First-principles data

ScInO3 (space group R-3, #148), neutral indium-on-scandium antisite, 40-atom cell
functional: r2SCAN
calculated maximum bandgap in the neighbourhood of the Fermi energy: 3.574 eV
calculated electronic gap between occupied and empty levels: 3.574 eV

ZrNb3C4 (space group R-3m, #166), phosphorus dopant on a carbon site (next to 3 Nb and 3 Zr), 25% P
functional: LAK
mean density of states in a window of roughly ±0.4 eV centred on E_F: 0.387 states/eV per atom